Simulation summary

| Compound | Space group | System | Method | Average DOS within approximately ±0.4 eV of the Fermi level [states/eV per atom] |
|---|---|---|---|---|
| Ba₂CuIr | #160 | Au-on-Cu substitution (Au(Cu)), 1 in 7 | r2SCAN+SOC | 0.656 |